Calculated properties

| compound | symmetry | theory | remark | excess enthalpy over a mechanical mixture of R-3 Mo2TiTe6 and R-3 Zr2TiTe6 [meV/atom] |
|---|---|---|---|---|
| rhombohedral ZrMoTiTe6 | No. 146 | rVV10 | doubtful: the cell and its end members may not have kept one structure | 15.88 |